Computed values

compound; theory; remark; jump rate per path along the easiest diffusion direction at 25 °C [s⁻¹]; jump rate per path along the easiest diffusion direction at 100 °C [s⁻¹]; jump rate per path along the easiest diffusion direction at 250 °C [s⁻¹]; jump rate per path along the easiest diffusion direction at 400 °C [s⁻¹]
P_1 on clean NiAl(110); transition-state theory on r2SCAN+rVV10; this method missed its lab check on barriers; 2.8; 840; 580000; 2.2e+07
a single S adatom on monolayer 1T-PtS2; transition-state theory on r2SCAN+rVV10; "this method missed its lab check on barriers; the program warned about an electronic state; the prefactor is assumed, and may be tenfold off"; 3.2e-12; 3e-07; 0.16; 240
Ti/Al(111) (single adatom, 3% biaxial compression); transition-state theory on r2SCAN+rVV10; "not checked against measurements; functionals disagree on its spin; only a scale, as the barrier is under 3 kT"; 1.9e+11; 3.3e+11; 6.4e+11; 9.2e+11
isolated W adatom on graphene under 1.5% biaxial tensile strain; transition-state theory on r2SCAN+rVV10; "this method missed its lab check on barriers; functionals disagree on its spin; the prefactor is assumed, and may be tenfold off; only a scale, as the barrier is under 3 kT"; 3.9e+12; 5.4e+12; 8.4e+12; 1.1e+13